Simulation summary

r2SCAN with a full core hole run on amorphous InGaZnO4 (cooled at 3 K/ps), O atom (neighbours Ga at 1.77 Å (which has 4 O), Zn at 1.94 Å (4 O), In at 2.15 Å (5 O); 1.8 Å from the defect) at an O vacancy (charge +2; the missing O was bonded to 1 In, 1 Ga and 1 Zn; nearest metals Ga at 2.2 Å, In at 2.3 Å, Zn at 2.3 Å, Zn at 2.7 Å and Zn at 3.2 Å) (remark: such values missed their lab check; a learned potential made the glass) finished: O K-edge NEXAFS onset shift referenced to the same atom without the defect = -0.10 eV, O K-edge absorption centroid shift relative to the same atom without the defect = 0.24 eV
r2SCAN with a full core hole run on amorphous In-Ga-Zn oxide (In:Ga:Zn = 1:3:2), O atom (of a hydroxyl; neighbours Ga at 1.95 Å (which has 4 O), Zn at 2.00 Å (5 O), Zn at 2.22 Å (4 O); H at 1.003 Å; 1.0 Å from the defect) at interstitial H (charge +1; as a hydroxyl; nearest metals Ga at 2.3 Å, Zn at 2.4 Å, Zn at 2.5 Å, Zn at 2.7 Å and Ga at 2.9 Å) (remark: such values missed their lab check; a learned potential made the glass; includes a lasting rearrangement of the glass) finished: O K-edge NEXAFS onset shift referenced to the same atom without the defect = 1.56 eV, O K-edge absorption centroid shift relative to the same atom without the defect = 1.31 eV